{"compound": "β-Y2Si2O7", "space_group": "C2/m", "system": "lead at the silicon position, 1 in 6", "method": "vdW-DF3-opt2", "substitutional energy [eV]": 7.80}
{"compound": "Rh3Bi2S2", "space_group": "R-3m", "system": "manganese at the rhodium position, 1 in 12", "method": "PET-OMat-S (machine-learned potential)", "substitutional energy [eV]": 0.26}
{"compound": "Zr3Fe", "space_group": "Cmcm", "system": "manganese at the iron position, 1 in 6", "method": "PBEsol", "substitutional energy [eV]": 0.42}
{"compound": "Cs2ZrO3", "space_group": "Cmcm", "system": "tantalum at the zirconium position, 1 in 6", "method": "r2SCAN", "remark": "doubtful", "substitutional energy [eV]": 2.57}
{"compound": "Heusler-type Mn3Si", "system": "gold at the silicon position, 1 in 8", "method": "r2SCAN", "remark": "doubtful: the cells may be in different spin or electronic states, so their differences needn't come from the stated change", "substitutional energy [eV]": -0.72}
{"compound": "In5AlAs2Sb4", "space_group": "P1", "system": "phosphorus at the antimony position (site 2 of 4), 1 in 12", "method": "TM", "remark": "doubtful: it includes the strain energy of another functional's geometry", "substitutional energy [eV]": -0.30}
{"compound": "PtPdCu6", "space_group": "P4/mmm", "system": "nickel at the palladium position, 1 in 4", "method": "PBEsol", "substitutional energy [eV]": 0.55}
{"compound": "La3Pd5Si", "space_group": "C2/m", "system": "copper at the palladium position (12-fold site), 1 in 20", "method": "PET-OMat-S (machine-learned potential)", "substitutional energy [eV]": 1.10}
{"compound": "layered perovskite Sr2RuO4", "system": "arsenic at the oxygen position (next to 1 Ru), 1 in 20", "method": "MACE-MPA-0 (machine-learned potential)", "substitutional energy [eV]": 4.90}
{"compound": "AgZnBi", "space_group": "C2/m", "system": "copper at the zinc position, 1 in 8", "method": "r2SCAN+SOC", "remark": "doubtful: it includes the strain energy of another functional's geometry", "substitutional energy [eV]": 0.15}
{"compound": "Ta4V3Rh", "space_group": "P4/mmm", "system": "molybdenum at the vanadium position (site 3 of 3), 1 in 12", "method": "SevenNet-0 (machine-learned potential)", "substitutional energy [eV]": -0.36}
{"compound": "YRuCu", "space_group": "C2/m", "system": "calcium at the yttrium position, 1 in 12", "method": "PET-OMat-S (machine-learned potential)", "substitutional energy [eV]": 0.71}